Crystal & Symmetry & Case & Method & Smallest-magnitude principal value of the ¹⁷O hyperfine tensor [MHz] & Intermediate-magnitude principal value of the ¹⁷O hyperfine tensor [MHz] & Oxygen-17 hyperfine interaction tensor eigenvalue farthest from zero [MHz] & Core correction A_1c to the ¹⁷O Fermi-contact hyperfine coupling [MHz] \\
\hline
alpha-quartz O₂Si & - & O vacancy adjacent to a P substitutional on Si, charge 0, spin 1/2, about C1 symmetry, nucleus: O with 2 Si at 1.61 to 1.64 Å, 1.64 Å from the atom with the most spin, the lower in isotropic coupling's size of 2 such & HSE & -36.1 & -36.5 & -44.3 & 0.86 \\
monoclinic HfO₂ & #14 & Ru substitutional on Hf, charge -1, spin 1/2, about C1 symmetry, nucleus: O with 1 Ru at 1.99 Å and 2 Hf at 2.01 to 2.11 Å, 1.99 Å from the atom with the most spin & HSE & 5.19 & 8.69 & -11.5 & 2.92 \\
GaInO₄Zn & #10 & F at an interstitial site adjacent to a Sn substitutional on Ga, Ga and Zn ordered in rows, charge +1, spin 1/2, about Cs symmetry, nucleus: O with 1 Ga at 1.90 Å and 2 Zn at 1.99 Å, 2.22 Å from the atom with the most spin & HSE & 5.85 & 6.04 & -210 & 62.1 \\